DFT results

| crystal | symmetry | system | functional | remark | result |
|---|---|---|---|---|---|
| amorphous SiO₂ with 4.1 OH per 100 Å² of surface | - | reaction O-[C4H12NSi]* + Ru(acac)3 → O-Ru(acac)2* + [C4H12NSi]acac (Ru(acac)3 = tris(acetylacetonato)ruthenium) at a full inhibitor layer of bis(dimethylamino)dimethylsilane (bound by SiMe2(NMe2)2 + H* → SiC4H12N* + C2H7N; 2.1 per nm²), less one molecule per cell,, 1.45 nm² supercell, gas pressure 10 Pa | transition-state theory on optB88-vdW//r2SCAN+rVV10 | not checked against measurements; one patch of a glass that a learned potential made; the reference layer relaxed to a lower form; the slab has a lower form; with estimated vibrations | log k (base 10, k in s⁻¹) for the surface reaction from the adsorbed state at 250 °C -24.1 |
| the gas-phase reaction HF + Si(O)(OSiH3)2 → SiF(OH)(OSiH3)2 | - | second reactant: a molecular model of a silanone, which is an Si=O; surface modeled: silica | ωB97M-V//ωB97X-D3(BJ) | not checked against measurements | molar reaction enthalpy Δ_rH at T = 298 K -338.8 kJ/mol; free enthalpy of reaction Δ_rG at 100 °C and 1 bar -291.6 kJ/mol; free enthalpy of reaction Δ_rG at 200 °C and 1 bar -278.7 kJ/mol; free enthalpy of reaction Δ_rG at 300 °C and 1 bar -265.8 kJ/mol; free enthalpy of reaction Δ_rG at 400 °C and 1 bar -252.9 kJ/mol |
| amorphous gallium-zinc oxide (5:1 Ga:Zn) | - | Ga atom (neighbours O at 1.85, 1.88 and 1.89 Å; nearest metal Zn at 2.91 Å; 1.8 Å from the defect) with the most spin in its sphere at an O vacancy (charge +1; the missing O was bonded to 2 Ga and 2 Zn; nearest metals Ga at 1.8 Å, Zn at 2.0 Å, Zn at 2.2 Å, Ga at 2.3 Å and Ga at 3.2 Å) | r²SCAN | a learned potential made the glass; this form is never the stable one in HSE06 | local s spin magnetization inside the PAW sphere 0.130 electrons; p-orbital spin population in the atom's PAW sphere 0.100 electrons; spin-up minus spin-down d occupation in the atom's PAW sphere 0.005 electrons |
| the gas-phase dissociative ionization e⁻ + VI → V⁺ + I + 2 e⁻ | - | - | PBE0-D3(BJ)//ωB97X-D3(BJ) | not checked against measurements; includes a large, rough spin-orbit shift | thermochemical onset at 0 K 9.79 eV |
| gas-phase reaction Ti(MeCp)(OEt)3 → Ti(MeCp)(OEt)2 + OEt | - | - | PBE0-D3(BJ) | - | reactant Ti-O distance to the leaving group 1.834 angstrom; total Wiberg-Mayer bond index to the leaving ligand 0.89; compliance-based force constant of the bond that breaks 302 N/m; net Bader charge on the leaving group in the reactant -0.59 e; non-ZPE-corrected dissociation energy to fragments in their unrelaxed geometries 412 kJ/mol |
| baddeleyite (zirconium(IV) oxide) | - | F-H pair (Fᵢ–Hᵢ), charge +1, spin 1/2, about C1 symmetry, nucleus: Zr with 7 O at 2.06 to 2.33 Å and 1 F at 2.25 Å, 2.23 Å from the atom with the most spin | PBEsol on HSE06 geometries | the isotropic part is numerically unsure by about 3 MHz; the isotropic part lacks core polarization | isotropic hyperfine parameter a for zirconium-91 2.88 MHz |
| Mo(110), with half a layer of O in threefold hollows (2×1) | - | surface O atom (bonded to 3 Mo, and to Si of the adsorbate; 0.3 Å above the adsorbate-free surface's top heavy atom) beside reacted SiH4 (split into SiH3 (on O) and H (on Mo)), coverage 0.89 per nm² | RPBE ΔSCF on r2SCAN+rVV10 geometries | its lab check passed, but had no case like this; other products may be lower | oxygen 1s electron binding energy below the Fermi level after calibration against a single experimental peak 531.67 eV |
| wurtzite ZnO with Be on 25% of the cation sites | - | stress-free, one quasi-random Zn36Be12O48 cell, uniform polarization reversal through the layered hexagonal structure | r2SCAN+rVV10 | this method missed its lab check; real films switch at far lower fields | intrinsic coercive field from the maximum slope of the switching path, forward 23.7 MV/cm; homogeneous-switching coercive field from the path's steepest slope, backward 24.9 MV/cm |
| F atom transfer from adsorbed SiCl₃F to the Si-terminated C54-TiSi₂(111) surface, leaving SiCl₃* | - | - | RPBE//rev-vdW-DF2 | DFT didn't follow the whole path | E_a,app (from the gas-phase reactant) 1.20 eV |
| amorphous In-Ga-Zn oxide (In:Ga:Zn = 2:2:1) | - | O atom (of a hydroxyl; neighbours Ga at 1.86 Å (which has 4 O), In at 2.31 Å (6 O), Zn at 2.39 Å (5 O); H at 0.973 Å; 0.97 Å from the defect) at interstitial H (charge +1; as a hydroxyl; nearest metals Ga at 2.4 Å, In at 2.5 Å, Zn at 2.8 Å, Ga at 2.9 Å and In at 3.4 Å) | HSE06 ΔSCF on r2SCAN geometries | a learned potential made the glass; without the cell's charged background, about 0.2 eV higher per unit of positive charge | oxygen 1s core-level binding energy minus its mean value in the film without defects 1.91 eV |
| surface reaction CHOH_ads → HCO_ads + H_ads on CoAl(110), Al/Co termination | - | - | r2SCAN+rVV10//rev-vdW-DF2 | not checked against measurements; the slab's lower magnetic state isn't used | reaction energy at infinite separation of the adsorbed species -1.34 eV |
| O vacancy occupied by a single H atom in a-InGaZnO₄ | - | E_F = E_CBM, μ referenced to ½O₂ and ½H₂ | HSE | a learned potential made the glass; not checked against measurements; some of its traps are shallow in r2SCAN, and may ionise in a larger cell | root-mean-square deviation of the formation energy from its site average, charge -1 0.46 eV |
| surface reaction CH₂C_ads → CHC_ads + H_ads on single-crystal Ir(111) | - | - | rev-vdW-DF2 | not checked against measurements | reaction energy at infinite separation of the adsorbed species 0.66 eV |
| gaseous InEt3 | - | - | PBE0-D3(BJ) | - | dipole moment 0.06 D; highest occupied molecular orbital (HOMO) energy -6.42 eV; theoretical E_gap (HOMO-LUMO) 5.51 eV; ZPE correction to the electronic energy 505.0 kJ/mol; standard entropy S° at 298 K 463 J/(mol K); strongest IR band position (harmonic) 3023 cm^-1 |
| amorphous 1:3:6 indium-gallium-zinc oxide | - | O atom (neighbours Ga at 1.85 Å (which has 4 O), Ga at 1.86 Å (3 O), Zn at 1.89 Å (4 O); 3.05 Å from the defect) at an O vacancy holding one H (charge 0; as H on metal; the missing O was bonded to 2 Ga and 2 Zn; nearest metals Zn at 1.8 Å, Zn at 2.2 Å, Ga at 2.7 Å, Ga at 3.1 Å and Ga at 3.4 Å) | HSE06 on r2SCAN geometries | a learned potential made the glass; this form is never the stable one in HSE06 | local s spin magnetization inside the PAW sphere 0.010 electrons; p-orbital spin population in the atom's PAW sphere 0.058 electrons |
| gas-phase reaction AgCl(PEt3) → AgCl + PEt3 | - | - | a collision-limit estimate on ωB97M(2)//PBE0-D3(BJ) | not checked against measurements | log10 of the upper-bound first-order rate constant (s⁻¹) in the high-pressure limit at 200 °C -3.5; log10 of the upper-bound first-order rate constant (s⁻¹) in the high-pressure limit at 300 °C 0.3; log10 of the upper-bound first-order rate constant (s⁻¹) in the high-pressure limit at 400 °C 3.0 |
| (2×1)-reconstructed Si(100) surface with each dimer atom capped by one H | - | O atom (bonded to 2 Si of the surface; accepting an H bond from O) of reacted H2O2 (split into O (on Si) and H2O (with no bond to the surface)), θ = 0.85 nm⁻² | PBEsol ΔSCF on r2SCAN+rVV10 geometries | other products may be lower | oxygen 1s ionisation energy referred to the adsorbate-free surface's vacuum level after calibration against a single measured line 536.23 eV |
| CH₂C(C)CH_ads on ruthenium (10-15) | - | - | RPBE//rev-vdW-DF2 | the same calculation in rev-vdW-DF2 missed its lab check | formation energy relative to CH₄(g) and H₂(g) 4.81 eV |
| YF3(010) | - | ligand transfer F* + SiCl4 → Cl* + SiFCl3, which hands Cl to a top Y atom (originally bonded to 8 F), 1.66 nm² cell | transition-state theory on RPBE//r2SCAN+rVV10 | r2SCAN+rVV10 missed its lab check on barriers | lg(r/s⁻¹) per free surface site at 150 °C, starting from the gas at a pressure of 1 Torr -16.6; lg(r/s⁻¹) per free surface site at 250 °C, starting from the gas at a pressure of 1 Torr -13.3; lg(r/s⁻¹) per free surface site at 350 °C, starting from the gas at a pressure of 1 Torr -10.9 |
| the gas-phase ligand exchange Ga(C2H5)3 + SiH2Cl2 → Ga(C2H5)2Cl + SiH2ClCH2CH3 | - | - | ωB97X-D3(BJ) | - | Ga–C bond distance (reacting bond, first reactant) 1.98 angstrom; Ga-C Mayer BO (reacting bond, reactant 1) 1.01; atomic charge of Ga in the first reactant from Hirshfeld population analysis 0.50 e; second reactant's reacting Si–Cl bond length 2.04 angstrom; MBO(Si–Cl) for the reacting bond in the second reactant 1.18; Hirshfeld partial charge on the Si atom of the second reactant 0.35 e |
| cubic Ge (germanium) | Fd-3m | [221] tensile deformation with full transverse and shear relaxation | r²SCAN | on a coarse k-mesh that may miss the band edges | band-gap energy at the highest point of the r2SCAN stress–strain curve 0.00 eV |
| interstitial H in amorphous In-Ga-Zn oxide (In:Ga:Zn = 3:1:2) | - | 168-atom sample no. 4 | HISS | a learned potential made the glass; the activation energy is too high, to judge by measurements | long-range E_m from the lowest-energy site in the +1 charge state 1.27 eV |
| layered hexagonal AlN with Si donors on 18.8% of the cation sublattice and compensating metal-site vacancies on 6.25% of it, flat layers imposed | - | fully relaxed Al₃₆Si₉N₄₈ supercell, one special quasi-random structure | DFT-LDA | not checked against measurements | E − E_wz 188.2 meV per formula unit |
| cleavage of fluorine from surface-bound Al(CH₃)F₂, with Al(CH₃)F and F both staying adsorbed, on Al₃Ta(110) terminated by aluminum | - | - | harmonic transition-state theory on rev-vdW-DF2 | this method missed its lab check on barriers | lg(k_fwd/s⁻¹) at 200 °C 5.7; lg(k_fwd/s⁻¹) at 300 °C 7.1; lg(k_fwd/s⁻¹) at 400 °C 8.1; log10 of the reverse reaction rate per site in s⁻¹ at unit coverages and 300 °C 13.1; log10 of the fraction of gas-phase collisions with the surface that lead to reaction at 300 °C 0.0 |